* amorphous InGaZnO4, In atom (with a share of the trapped electrons; neighbours O at 2.14, 2.16, 2.28 and 2.58 Å; nearest metal Zn at 2.55 Å; 3.28 Å from the defect) at interstitial H (charge -1; as a hydroxyl; nearest metals Zn at 2.5 Å, Ga at 2.6 Å, Ga at 2.6 Å, Zn at 2.7 Å and In at 3.0 Å): LAK on r2SCAN geometries (remark: such values missed their lab check, which had only other elements; a learned potential made the glass; it may ionize in a larger cell; metals trap two of the electrons, and in HSE06 such forms are almost never as stable as charge +1; includes a lasting rearrangement of the glass) ¹¹⁵In C_Q -383 MHz, η_Q 0.59